{"compound": "α-alumina", "system": "La–Ga defect pair (LaAl–GaAl), charge -1, spin 1/2, about C1 symmetry, nucleus: Al with 6 O at 1.84 to 1.98 Å, 3.67 Å from the atom with the most spin", "method": "r²SCAN on HSE06 geometries", "remark": "this charge is never the stable one; the isotropic part lacks core polarization", "isotropic component of the aluminum-27 hyperfine interaction [MHz]": 7.85, "axial part b of the aluminum-27 hyperfine interaction (A∥ = A_iso + 2b) [MHz]": 0.34}
{"compound": "wurtzite aluminum nitride", "system": "Ti–S defect pair (TiAl–SN), charge +1, spin 1/2, about Cs symmetry, nucleus: Al with 4 N at 1.85 to 1.94 Å, 2.72 Å from the atom with the most spin", "method": "r²SCAN on HSE06 geometries", "remark": "the isotropic part lacks core polarization", "isotropic component of the aluminum-27 hyperfine interaction [MHz]": -1.79, "axial part b of the aluminum-27 hyperfine interaction (A∥ = A_iso + 2b) [MHz]": 0.77}